DFT results

crystal	space group	theory	remark	highest-frequency Γ mode without LO–TO splitting [1/cm]
Be2CdSe3	Fdd2	PET-OMAD-S+D3(BJ) (machine-learned potential)	without LO-TO splitting	547
Al5P3As2	C2	DFT-PBEsol	without LO-TO splitting	427
Ca3Ag2Ge4	C2/m	MACE-MPA-0 (machine-learned potential)	without LO-TO splitting	210
PdAg2F5	C2/c	DFT-PBEsol	without LO-TO splitting	524